At the r²SCAN with HSE06 band edges level, the Se vacancy in pyrite-type FeSe2 shows a no. of unpaired electrons for defect charge +2 of 2.
According to r²SCAN with HSE06 band edges, the W vacancy in orthorhombic Zr2WO4(PO4)2 has a no. of unpaired electrons for defect charge +2 of 2.
At the r²SCAN with HSE06 band edges level, an In interstitial in cubic ordered In0.75Ga0.25P [#215] shows a no. of unpaired electrons for defect charge +3 of 0.00, a no. of unpaired electrons for defect charge +2 of 1 and a no. of unpaired electrons for defect charge +1 of 0.00.
According to r²SCAN with HSE06 band edges, the H vacancy in beta-SrNH has a no. of unpaired electrons for defect charge +3 of 2 and a no. of unpaired electrons for defect charge +2 of 1.